Computed values

According to r²SCAN, Mg2NiZn2 in Ibam has a width of hyperbolic range of 0.00 eV and a mean interband ε2 from 800 to 2500 nm of 68.

At the r²SCAN level, Sr3Cu2Al7 in R-3m shows a width of hyperbolic range of 0.00 eV and a mean interband ε2 from 800 to 2500 nm of 39.